DFT results

Within rev-vdW-DF2, atomic H adsorbed on Ir(111) precovered with 1.9 acac per nm² (1.61 nm² cell, acac: acetylacetonate) (remark: this method missed its lab check on clean surfaces; the clean surface's cell may differ in width) is found to have a change in adsorption energy from the clean surface (positive if weaker) of 0.02 eV.
HCOO on Ru(0001) in the presence of preadsorbed EtCp (1.3 ligands/nm²) (1.59 nm² cell) was studied in rev-vdW-DF2 (remark: this method missed its lab check on clean surfaces; the clean surface's cell may differ in width), where its change in adsorption energy from the clean surface (positive if weaker) equals -0.08 eV.